Q: What does TM give for Hf2Zr4Si3 (Amm2)?
A: The volume is 19.2 Å³ per atom.

Q: What does r2SCAN+D3(BJ) give for an iridium substitutional on platinum (Ir_{Pt}) in Ca2Pt3Rh (R-3m, #166) (on 1 of 12 sublattice sites)?
A: The substitution energy is 0.69 eV.

Q: What does r2SCAN give for RhPt3 (P4/mmm)?
A: The lattice constant a is 2.761 Å, the lattice constant c is 7.846 Å, the density is 19.11 g/cm³, the mean distance to the nearest neighbour is 2.733 Å and the shortest distance between two atoms is 2.724 Å.

Task: estimate the r2SCAN result for a neutral antimony vacancy (V_{Sb}) (next to 3 Al and 1 Ga) in AlGa2Sb3 (P6_3mc, #186) (36-site supercell).
Answer: mean outward shift of the defect site's first shell of neighbours -0.317 Å and largest shift of a host atom 0.426 Å

Q: What does r2SCAN give for Ru8Sc2Ta5V (I4/mmm, #139)?
A: The density of states within about 0.4 eV of the Fermi level is 0.629 states/eV per atom, the spin polarisation near the Fermi level is 29.98 %, the largest spin moment on one atom is 1.857 μB and the energy of mixing from ScV3Ru4 and ScTa3Ru4 in the P4/mmm structure is -27.55 meV/atom.

Q: What does optB88-vdW give for AgCrSrTe3 (P2_1/m, #11)?
A: The net moment is 0.50 μB per atom.

Task: estimate the LDA result for a neutral lithium interstitial defect (Li_{i}) in monteponite (CdO) (32-site supercell).
Answer: density of states within about 0.4 eV of the Fermi level 0.037 states/eV per atom

Q: What does PBEsol give for a (010) slab of CdMg2Se3 (Cc, #9) (film thickness 12.7 Å)?
A: The ionization potential is 6.18 eV.